Calculated properties

r²SCAN run on C₇Ti₉ (P3̄1m) finished: crystallographic density Dx = 4.68 g/cm³, E_compound − E_competing phases = 5 meV atom⁻¹, cohesive energy of the solid = 6.92 eV atom⁻¹, density of states at the Fermi level = 0.36 per eV per atom
r²SCAN run on Nb2Ru2Ir (I4/mmm) finished: crystallographic density Dx = 12.49 g/cm³, E_compound − E_competing phases = 153 meV atom⁻¹, cohesive energy of the solid = 6.78 eV atom⁻¹, density of states at the Fermi level = 0.67 per eV per atom
r²SCAN run on Mg2NiO4 (P4122) finished: crystallographic density Dx = 4.10 g/cm³, E_compound − E_competing phases = 10 meV atom⁻¹, cohesive energy of the solid = 4.88 eV atom⁻¹
r²SCAN run on NbW₉ (P1̄) finished: crystallographic density Dx = 18.05 g/cm³, E_compound − E_competing phases = 0 meV atom⁻¹, cohesive energy of the solid = 7.84 eV atom⁻¹, density of states at the Fermi level = 0.36 per eV per atom
r²SCAN run on BNb₂S MAX phase finished: crystallographic density Dx = 6.68 g/cm³, E_compound − E_competing phases = -12 meV atom⁻¹, cohesive energy of the solid = 6.52 eV atom⁻¹, density of states at the Fermi level = 0.32 per eV per atom
vdW-DF-cx run on YMg2N2 (P-3m1) finished: crystallographic density Dx = 4.21 g/cm³, E_compound − E_competing phases = 285 meV atom⁻¹, density of states at the Fermi level = 0.26 per eV per atom
r²SCAN run on Hf3CP (Cmcm) finished: crystallographic density Dx = 12.10 g/cm³, E_compound − E_competing phases = -23 meV atom⁻¹, cohesive energy of the solid = 7.15 eV atom⁻¹, density of states at the Fermi level = 0.34 per eV per atom
r²SCAN run on BeO₁₀Si₂Zn₄ (C222₁) finished: crystallographic density Dx = 4.15 g/cm³, E_compound − E_competing phases = 135 meV atom⁻¹, cohesive energy of the solid = 4.87 eV atom⁻¹
r²SCAN run on Ge₁₅O₃₂Pb (Cmmm) finished: crystallographic density Dx = 6.53 g/cm³, E_compound − E_competing phases = 34 meV atom⁻¹, cohesive energy of the solid = 4.90 eV atom⁻¹
r²SCAN run on GaNb₅Sn₃ (P6₃/mcm) finished: crystallographic density Dx = 8.81 g/cm³, E_compound − E_competing phases = 16 meV atom⁻¹, cohesive energy of the solid = 5.23 eV atom⁻¹, density of states at the Fermi level = 0.35 per eV per atom
r²SCAN run on AsCr₄S₄Zn (P3m1) finished: crystallographic density Dx = 4.64 g/cm³, E_compound − E_competing phases = 100 meV atom⁻¹, cohesive energy of the solid = 3.73 eV atom⁻¹, density of states at the Fermi level = 0.35 per eV per atom
r²SCAN run on B₂Co₆Fe₉ (I4₁/amd) finished: crystallographic density Dx = 8.00 g/cm³, E_compound − E_competing phases = 10 meV atom⁻¹, cohesive energy of the solid = 5.09 eV atom⁻¹, density of states at the Fermi level = 0.35 per eV per atom
GGA-PBEsol run on Zr6Ge2B (P-62m) finished: crystallographic density Dx = 7.02 g/cm³, E_compound − E_competing phases = 48 meV atom⁻¹, density of states at the Fermi level = 0.90 per eV per atom
GGA-PBEsol run on C₂TiW (P4/mmm) finished: crystallographic density Dx = 10.63 g/cm³, density of states at the Fermi level = 0.37 per eV per atom
r²SCAN run on cobalt monoboride (I4₁/amd) finished: crystallographic density Dx = 7.55 g/cm³, cohesive energy of the solid = 5.71 eV atom⁻¹, density of states at the Fermi level = 0.379 per eV per atom; vs experiment: CoB (Pnma): density 7.25 g/cm³ (291 K)
r²SCAN run on GaInTe₂Zr₂ (P4̄m2) finished: crystallographic density Dx = 7.45 g/cm³, E_compound − E_competing phases = 72 meV atom⁻¹, cohesive energy of the solid = 4.26 eV atom⁻¹, density of states at the Fermi level = 0.45 per eV per atom
r²SCAN run on BiIn₂Mg₃O₁₂PbTl (R3) finished: crystallographic density Dx = 7.53 g/cm³, E_compound − E_competing phases = 11 meV atom⁻¹, cohesive energy of the solid = 4.32 eV atom⁻¹
r²SCAN run on MgN₃Ta₄ (R3̄m) finished: crystallographic density Dx = 13.07 g/cm³, E_compound − E_competing phases = 67 meV atom⁻¹, cohesive energy of the solid = 7.03 eV atom⁻¹, density of states at the Fermi level = 0.31 per eV per atom
GGA-PBEsol run on GaPrRh₄ (P6/mmm) finished: crystallographic density Dx = 10.20 g/cm³, E_compound − E_competing phases = 36 meV atom⁻¹, density of states at the Fermi level = 0.72 per eV per atom
GGA-PBEsol run on LaPtBeO (P4/nmm) finished: crystallographic density Dx = 8.92 g/cm³, E_compound − E_competing phases = 121 meV atom⁻¹, density of states at the Fermi level = 0.24 per eV per atom
r²SCAN+rVV10 run on Y2HTe (P63mc) finished: crystallographic density Dx = 5.49 g/cm³, E_compound − E_competing phases = 19 meV atom⁻¹, cohesive energy of the solid = 4.47 eV atom⁻¹, density of states at the Fermi level = 0.42 per eV per atom
r²SCAN run on L12 InPt₃ (Pm3̄m) finished: crystallographic density Dx = 17.97 g/cm³, E_compound − E_competing phases = -38 meV atom⁻¹, cohesive energy of the solid = 5.29 eV atom⁻¹, density of states at the Fermi level = 0.78 per eV per atom; vs experiment: density 18.33 g/cm³ (yixunite, given as specific gravity)
r²SCAN run on B₂CrV₃ (Amm2) finished: crystallographic density Dx = 6.14 g/cm³, E_compound − E_competing phases = 86 meV atom⁻¹, cohesive energy of the solid = 5.56 eV atom⁻¹, density of states at the Fermi level = 0.36 per eV per atom
r²SCAN+rVV10 run on PaTe (Pm3̄m) finished: crystallographic density Dx = 11.19 g/cm³, E_compound − E_competing phases = 35 meV atom⁻¹, cohesive energy of the solid = 5.48 eV atom⁻¹, density of states at the Fermi level = 0.98 per eV per atom